Simulation summary

Formula & Case & Functional & Remark & Result \\
\hline
titanium in place of an tantalum atom in amorphous Ta$_{50}$N$_{32}$O$_{18}$ & arithmetic mean over sites & DFT-r2SCAN & not checked against measurements; a learned potential made the glass; sites were chosen for an easy hop of the host's atom & attractive interaction energy with a neighbouring Ta vacancy (negative if repulsive) 0.02 eV; vacancy exchange barrier with a neighboring Ta vacancy 1.13 eV; vacancy-assisted diffusion activation energy measured from the Ta self-diffusion value (difference of migration barriers, less the binding to the vacancy) -0.38 eV \\
silver in place of an tantalum atom in amorphous Ta$_{2}$N & arithmetic mean over sites & PBEsol on r2SCAN geometries & not checked against measurements; a learned potential made the glass; only 1 site gave a value; sites were chosen for an easy hop of the host's atom & attractive interaction energy with a neighbouring Ta vacancy (negative if repulsive) 0.39 eV \\
germanium in place of an tantalum atom in amorphous Ru$_{50}$Ta$_{50}$ & arithmetic mean over sites & DFT-r2SCAN & not checked against measurements; a learned potential made the glass; only 1 site gave a value; sites were chosen for an easy hop of the host's atom & attractive interaction energy with a neighbouring Ta vacancy (negative if repulsive) 0.42 eV \\
titanium in place of an tantalum atom in amorphous Ru$_{37}$Ta$_{37}$N$_{26}$ & arithmetic mean over sites & PBEsol on r2SCAN geometries & not checked against measurements; a learned potential made the glass; only 2 sites gave a value; sites were chosen for an easy hop of the host's atom & attractive interaction energy with a neighbouring Ta vacancy (negative if repulsive) -0.07 eV; vacancy exchange barrier with a neighboring Ta vacancy 1.13 eV; vacancy-assisted diffusion activation energy measured from the Ta self-diffusion value (difference of migration barriers, less the binding to the vacancy) -0.36 eV \\